DFT results

CuGa2PS2 (I-4m2)
functional: HSE06
computed minimum direct band gap: 1.588 eV
reciprocal of the direction-averaged inverse hole effective mass: 0.404 m0

zircon-type gadolinium vanadate, uniaxially strained by +1% along [110]
functional: HSE06
maximum local spin moment: 6.844 Bohr magnetons